First-principles data

crystal  system  theory  remark  quadrupole coupling constant e²qQ/h of ⁷⁵As [MHz]  nuclear quadrupole coupling asymmetry η  net spin within the atom's Voronoi cell [electrons]  s-projected spin magnetization within the atom's PAW sphere [electrons]  N_p↑ − N_p↓ in the atom's PAW sphere [electrons]  d-orbital spin population in the atom's PAW sphere [electrons]
GaAs  Se-vacancy pair (Se_As–Va_Ga), charge 0, spin 1, about Cs symmetry, nucleus: As with 3 Ga at 2.44 to 2.47 Å, 3.63 Å from the atom with the most spin  DFT-HSE06  the ground state is unsure  42.0  0.70  0.246  0.023  0.121  0.001